- isolated SnO2(110) slab of 4 cation planes built from the α-PbO2-like Pbcn phase, indexing cell 4.7 Å × 5.7 Å × 5.2 Å, HF uptake of 2 per 39 Å² per side: PBEsol on r²SCAN+rVV10 geometries (remark: not checked against measurements; sensitive to the arrangement of H) unsigned vacuum potential jump ΔV_vac between opposite faces 0.00 eV
- interstitial Ir atom in a-SiC:H with 42% H, in the -1 charge state, mean over the most stable site of each cell: r2SCAN meta-GGA (remark: the glass is a bond-switching model) net magnetic moment (spin) 0.0 Bohr magnetons
- WSe2, W recoil, 2H polytype, 6-fold Se-coordinated, 150-atom supercell at 0 K, r2SCAN+rVV10 lattice constants, recoil along [-1 0.5 0.5 0.29], 24° from the nearest bond direction, impact parameter 1.0 Å to the Se atom 2.3 Å ahead: r²SCAN molecular dynamics peak kinetic energy of the most energetic secondary recoil for a primary recoil of 6.91 eV 2.4 eV, peak kinetic energy of the most energetic secondary recoil for a primary recoil of 9.95 eV 3.6 eV, peak kinetic energy of the most energetic secondary recoil for a primary recoil of 14.3 eV 5.5 eV, peak kinetic energy of the most energetic secondary recoil for a primary recoil of 17.2 eV 6.8 eV, peak kinetic energy of the most energetic secondary recoil for a primary recoil of 20.6 eV 8.3 eV, peak kinetic energy of the most energetic secondary recoil for a primary recoil of 24.8 eV 10.3 eV
- slab of Si(110) whose top-layer atoms are each capped with one F, etch step (*Si)(*SiF)2SiF + F2(g) → (*Si)(*SiF)SiF2 + *SiF2 (F2 breaking the Si-Si chain bond), simulation box with 1.25 nm² in-plane area: RPBE//r²SCAN+rVV10 (remark: r2SCAN+rVV10 missed its lab check on barriers; a lower path may exist; for an etchant aimed at that atom, though a free one may go elsewhere; the molecule's second half may instead land elsewhere or escape) reverse activation energy 5.87 eV
- aqueous cleavage of the Si-N bond of Si(NHSiH3)(OH)2-NHSiH3 (a cluster model of silicon nitride) by the HO2⁻ anion with its O-O bond intact, associative pathway, 3 additional explicit waters, etchant concentration 1 mol/L: ωB97M-V/SMD//B3LYP-D4 (remark: this method missed its lab check; ωB97M-V's Si-N barriers are far below those from measured etch rates) Gibbs energy of activation at 25 °C taken as the largest increase from the reactants or any preceding minimum 60.5 kJ/mol, log10 of the Eyring rate constant per bond (s⁻¹) at 25 °C and 1 M etchant 2.2, per-bond log_10(k_TST/L mol⁻¹ s⁻¹) at 25 °C in the dilute limit 3.5
- 4H-SiC (P6_3mc, hexagonal), C–C defect pair (C_Si–C_Si), 4H polytype, charge +1, spin 1/2, on the quasi-cubic site of Si and the quasi-cubic site of Si, about C1 symmetry, nucleus: C with 1 C at 1.66 Å and 3 Si at 1.92 to 1.94 Å, 2.51 Å from the atom with the most spin: HSE06 hybrid DFT smallest-magnitude principal value of the ¹³C hyperfine tensor 45.3 MHz, principal ¹³C hyperfine coupling constant of intermediate magnitude 45.6 MHz, ¹³C hyperfine principal value A_zz (largest in magnitude) 62.7 MHz, core-polarization contribution to the ¹³C isotropic hyperfine coupling constant -4.95 MHz
- Ta-doped InGaZnO4 (R3m, 11.1% of Ga sites substituted, 1.4×10²¹ cm⁻³), Ga and Zn ordered into separate layers, periodic C_1h impurity centers in the neutral charge state, lattice vectors from r2SCAN before doping, SOC off: LAK on r²SCAN geometries (remark: not checked against measurements; another form is close in energy, and other methods may prefer it) doping-induced valence band edge shift (aligned at the host cores) -0.108 eV, VBM spectral weight 91 %, projection of the VBM state onto Ta 0.2 %, conduction-band shift ΔE_c relative to the undoped crystal, aligned at the host cores -0.010 eV, fraction of spectral weight preserved at the conduction band edge 99 %, tantalum character of the conduction band edge 1.2 %
- amorphous SiO2 with 4.1 OH per nm², surface O atom (bonded to H and Si, and to Zn of the adsorbate; donating an H bond to O; 1.2 Å below the adsorbate-free surface's top heavy atom) beside the adsorbed product of the step O-H* + O-ZnMe* → (O)2Zn* + CH4 (earlier: ZnMe2 binds at O-H and loses Me as CH4), coverage 0.69 per nm²: r²SCAN+rVV10 (remark: one small patch, and a learned potential made the glass; the surface is metastable, as it has a lower form; the product may have lower forms) O–H bond length 0.99 angstrom, O–Si bond length 1.65 angstrom, r(O_surf–Zn_ads) 2.25 angstrom, length of the hydrogen bond donated to oxygen, measured between H and the acceptor 1.60 angstrom
- amorphous Ta2O5 with a surface OH density of 4.7 nm⁻², etch step *Ta + *OH + HI(g) → *Ta-I + H2O(g) (HI turning OH into H2O), initial-state d(Ta–O) = 1.86, 1.90, 1.93, 1.97, 2.16, 2.17 Å, 1.27 nm² surface cell: r²SCAN+rVV10 (remark: not checked against measurements; one patch of a glass that a learned potential made; the surface is metastable, as it has a lower form) adsorption energy E_ads before reaction (negative = exothermic) -0.49 eV, ΔE (separated reactants → separated products) -0.24 eV, energy of the separated products relative to the separated reactants for the best site found -0.44 eV, reaction energy from separated reactants to adsorbed products -0.50 eV
- amorphous indium gallium oxide with an atomic In:Ga ratio of 1:5, O atom (bonded to 3 Ga; 3.79 Å from the defect) at interstitial H (charge +1; as a hydroxyl; nearest metals Ga at 2.4 Å, Ga at 2.5 Å, Ga at 2.7 Å, Ga at 2.7 Å and In at 3.5 Å): HSE06 on r²SCAN geometries (remark: such values missed their lab check; a learned potential made the glass; includes a lasting rearrangement of the glass) NQCC C_Q for ¹⁷O 5.79 MHz
- Si3Ge (P-4m2) with Mg on 2.08% of the Si sites (7.5×10²⁰ cm⁻³), ordered alloy, periodic array of neutral dopants, site beside 2 Si and 2 Ge, at the undoped r2SCAN lattice, site symmetry mm2, no spin-orbit coupling: TASK on r²SCAN geometries (remark: not checked against measurements; its carriers are neither clearly free nor bound) conduction-band shift ΔE_c relative to the undoped crystal, aligned at the host cores 0.071 eV, fraction of spectral weight preserved at the conduction band edge 93 %, magnesium character of the conduction band edge 0.4 %
- orthorhombic Hf0.5Zr0.5O2 between TiN(111) electrodes with 5.6 more O per nm², O atom (bonded to 1 Hf at 2.10 Å, 2 Zr at 2.14 to 2.22 Å and 1 Y at 2.26 Å; bonded to the added Y; 3.6 Å into the orthorhombic Hf0.5Zr0.5O2 from the electrode's outer plane that the polarization points towards) at Y on Hf's site (2.9 Å into the orthorhombic Hf0.5Zr0.5O2 from the electrode's outer plane that the polarization points towards) in a stack: r²SCAN ΔSCF (remark: atoms' shifts narrowly missed their lab check; one small model of the interface; the oxide has a head-to-head domain wall; the shift's zero is unsure by a few tenths of an eV) O 1s core-level shift vs. the average line 3–5.5 Å from the metal in pristine orthorhombic Hf0.5Zr0.5O2 0.17 eV
- exchange reaction SiF4(g) + BCl3(g) → SiClF3(g) + BCl2F(g): r²SCAN-D4//ωB97X-D3(BJ) (remark: not checked against measurements) Δ_rH(298 K) -5.9 kJ/mol
- aqueous cleavage of the Sn-O bond of Sn(CH3)2(OH)-OSn(OH)2CH3 (a cluster model of a tin-oxo resist) by acid hydrolysis with H3O⁺, hydrolytic pathway, 1 M etchant, 3 added explicit waters: ωB97M-V/C-PCM//B3LYP-D4 (remark: this method missed its lab check; includes the metal's uptake of water; the metal may hold too few waters; forms with a further bridge, which can be much lower, were left out) Gibbs free energy of the reactant complex relative to the separated reactants at 25 °C -42.3 kJ/mol, Gibbs free energy of the product complex relative to the separated reactants at 25 °C -37.6 kJ/mol
- the aqueous cleavage of the Si-N bond of Si(NH2)2F-NHSiH3 (a cluster model of silicon nitride) by HF2⁻ with NH4⁺, 3 further explicit waters, etchant at 1 mol/L, its parts already together, associative path: PBE0-D3(BJ)/SMD//B3LYP-D4 (remark: this method missed its lab check) ΔG‡ of TS4 (H transfer) measured from the separated reactants at 25 °C -44.1 kJ/mol, G_rel of the 4th intermediate (adduct, 25 °C, separated reactants as reference) -62.6 kJ/mol, G_rel (TS5, H transfer, 25 °C, zero at separated reactants) -28.1 kJ/mol, ΔG for forming the fifth intermediate, an adduct, from the separate reactants at 25 °C -52.8 kJ/mol, free-energy change at 25 °C on going from the separated reactants to the sixth transition state (cleavage of the Si-N bond) -24.1 kJ/mol
- the gas-phase ligand exchange WH2Cp2 + TiCl4 → WHCp2Cl + TiHCl3: PW6B95-D3(BJ)//ωB97X-D3(BJ) (remark: not checked against measurements; the saddle lies below the separated products) activation enthalpy at 298 K relative to the separated reactants on the singlet surface 73.1 kJ/mol
- substitutionally Al-doped Zn2SnO4 (P4122) (6.25% of Zn sites, 1.5×10²¹ cm⁻³), periodic neutral impurity centers of point group 2, first coordination shell of 6 O, pristine r2SCAN lattice vectors, non-SOC calculation: LAK on r²SCAN geometries (remark: not checked against measurements) E_F relative to the CB edge (undoped host, equal number of excess electrons, jellium countercharge) 1.366 eV
- unpassivated Ta(110) surface, reaction NMe2* + H* → HNMe2 (ligand's removal by adsorbed hydrogen; following HNMe2 → NMe2* + H*), slab model with a 1.23 nm² lateral cell: RPBE//r²SCAN+rVV10 (remark: not checked against measurements) reaction barrier 1.50 eV, reverse activation barrier measured from the adsorbed final state 0.78 eV, overall barrier height, largest energy difference between any state and a later, higher one, counting desorption 1.50 eV
- gaseous NbO(OH), name: hydroxooxoniobium: G0W0@ωB97X-D3(BJ)//ωB97X-D3(BJ) (remark: not checked against measurements) IE of occupied level 1, numbered from the top with degenerate levels merged 7.5 eV, IE of occupied level 2, numbered from the top with degenerate levels merged 7.7 eV, IE of occupied level 3, numbered from the top with degenerate levels merged 11.7 eV, IE of occupied level 4, numbered from the top with degenerate levels merged 11.9 eV, IE of occupied level 5, numbered from the top with degenerate levels merged 12.5 eV, IE of occupied level 6, numbered from the top with degenerate levels merged 12.8 eV
- single Cr adatom on free-standing pristine monolayer 1H-WSe2 under 4% biaxial tensile strain: HSE06+rVV10 on r²SCAN+rVV10 geometries (remark: the same calculation in r2SCAN+rVV10 missed its lab check; the top is a crossing of two electronic states) relative energy of the permeation transition state (reference: isolated atom) 0.10 eV
- amorphous oxide with a metal composition of In:Ga:Zn = 4:2:3, Zn atom (with a share of the trapped electrons; neighbours O at 1.93, 2.00 and 2.08 Å; nearest metal In at 2.52 Å; 1.8 Å from the defect) at an O vacancy with one H 2.7 Å away (charge -1; as H on metal; the missing O was bonded to 1 In, 1 Ga and 1 Zn; the metals nearest to the vacant site are Zn at 1.8 Å, In at 1.8 Å, In at 2.8 Å, In at 2.9 Å and Ga at 3.1 Å): HSE06 ΔSCF on r²SCAN geometries (remark: not checked against measurements; a learned potential made the glass; metals trap two of the electrons, and in HSE06 such forms are almost never as stable as charge +1; without the cell's charged background, about 0.2 eV higher per unit of positive charge) Zn 2p core-level shift (CLS) from the mean Zn binding energy in the pristine film -0.18 eV
- (110)-oriented InP with a clean surface, etch step (*P)2(*PF)InF → the surface without it + InF(g) (InF leaving; once the site has reacted with 1 F2), periodic surface cell, 1.47 nm² in area: RPBE//r²SCAN+rVV10 (remark: not checked against measurements; the saddle covers only part of the step) activation energy E_a 1.88 eV, maximum energy climb along the path through desorption, from any state to a later one 1.88 eV
- a regular As-As bond near the interface of Al2O3 on As-terminated In0.5Ga0.5As(001), 1.2 Å into the In0.5Ga0.5As from interface 1, the upper As-terminated (001) face of In0.5Ga0.5As against Al2O3, total charge 0, reaction: among the atoms of As-As + NH3, a step that breaks As-Al, O-Al and N-H and forms As-H: HISS (remark: one path at one site in one model; the reactants have a lower arrangement; the products have a lower arrangement; not checked against measurements) ΔE_rxn 0.19 eV
- an O vacancy in amorphous In-Hf-Zn oxide (In:Hf:Zn = 3:1:2): DD-PBE0 (remark: a learned potential made the glass; not checked against measurements; in r2SCAN it would probably ionise first at most sites; a larger cell would probably lower r2SCAN's barrier at most sites) inter-site standard deviation of the lowest single-step vacancy migration energy, charge 0 0.80 eV
- wurtzite GaN (P63mc), Cd on Ga's site next to a vacancy of N, charge +2, atom: N with 3 Ga at 1.89 to 1.93 Å and 1 Cd at 2.14 Å, 2.1 Å from the defect: r²SCAN ΔSCF (remark: such values missed their lab check) N 1s core-level shift (CLS) referenced to the ideal bulk crystal 0.19 eV, initial-state component of the nitrogen 1s XPS chemical shift, referenced to the defect-free host 0.37 eV, core-hole screening component of the nitrogen 1s XPS chemical shift vs. the defect-free crystal -0.18 eV
- LiNbO3-type LiTaO3, Sc substitutional on Ta (Sc_Ta): r2SCAN meta-GGA number of unpaired electrons (q = +2) 0.0, number of unpaired electrons (q = +1) 1, number of unpaired electrons (q = 0) 0.0, number of unpaired electrons (q = -1) 1, number of unpaired electrons (q = -2) 0.0
- amorphous oxide with a metal composition of In:Ga:Zn = 1:4:1, In atom (bonded to 6 O; 2.69 Å from the defect) at interstitial H (charge +1; as a hydroxyl; nearest metals Ga at 2.4 Å, In at 2.7 Å, Ga at 3.0 Å, Zn at 3.1 Å and Ga at 3.4 Å): HSE06 on r²SCAN geometries (remark: such values missed their lab check, which had only other elements; a learned potential made the glass; the sign means little, as η is near 1) ¹¹⁵In C_Q -137 MHz
- Ge (Fd-3m), ordered alloy with Al on 1 of 16 Ge sites, neutral Ge15Al cell of symmetry F-43m, in tension along [111], other stresses relaxed: r2SCAN meta-GGA ε_trans (⊥ load, ⊥ [1-10]) at ε_axial = +15% -1.8 %, ε_trans (⊥ load, ⊥ [1-10]) at ε_axial = +17.5% -1.8 %, ε_trans (⊥ load, ⊥ [1-10]) at ε_axial = +18.6% -2.0 %, ε_trans (⊥ load, ⊥ [1-10]) at ε_axial = +20% -2.0 %, ε_trans (⊥ load, ⊥ [1-10]) at ε_axial = +22.5% -2.4 %
- amorphous Ga-Zn oxide (Ga:Zn = 1:2), O atom (bonded to 1 Ga and 3 Zn; 2.85 Å from the defect) at interstitial H (charge +1; as a hydroxyl; nearest metals Ga at 2.2 Å, Ga at 2.4 Å, Zn at 2.5 Å, Zn at 2.7 Å and Zn at 2.9 Å): r2SCAN meta-GGA (remark: not checked against measurements; a learned potential made the glass; without the cell's charged background, about 0.2 eV higher per unit of positive charge; with the core hole its sign may differ) initial-state contribution to the O 1s binding energy shift from the average over O atoms in the defect-free film 0.64 eV, initial-state O 1s core-level shift (CLS) from the same atom's binding energy in the pristine structure 0.20 eV
- C on Si's site near the interface of nitrided SiO2 on the polar faces of 4H-SiC, 3.9 Å into the 4H-SiC from interface 2, the C face, (000-1), of 4H-SiC against nitrided SiO2, at a site bonded to 4 C: HSE06 hybrid DFT (remark: one site in one model) spin-only total magnetic moment of the supercell, charge state +1 1 Bohr magnetons, shortest bond distance from the C atom, to a neighboring C, charge state +1 1.515 angstrom, Q(C) from IAO analysis, charge state +1 0.18 e, maximum Hirshfeld spin moment on a single atom (C), charge state +1 0.52 Bohr magnetons
- β-phase Ga2O3(-201) with an amorphous Al2O3 overlayer, Ga atom (bonded to 5 O at 1.95 to 2.23 Å and 1 Ga at 2.61 Å; 1.9 Å from the defect's centre; 2.1 Å into the β-Ga2O3 from the interface) at an O vacancy (charge 0; 0.8 Å into the β-Ga2O3 from the interface) in a stack: PBEsol ΔSCF on HSE06 geometries (remark: atoms' shifts narrowly missed their lab check; one small model of the interface; the glass has partly ordered) Ga 2p binding energy shift with respect to the same atom without the defect -0.23 eV, initial-state contribution to the Ga 2p core-level shift relative to the same atom without the defect 0.30 eV, contribution of final-state screening to the gallium 2p XPS shift compared with the same atom without the defect -0.53 eV
- trigonal V2N (P-31m, trigonal), Hf diffusion via vacancies, on the V sublattice, in a pair with one V vacancy: r2SCAN meta-GGA Bader charge on Hf at the saddle point 1.40 e, magnetic moment of Hf at the transition state 0 Bohr magnetons, defect relaxation volume in the saddle-point configuration 4.5 Å³, shortest Hf-N interatomic distance at the saddle point 2.09 angstrom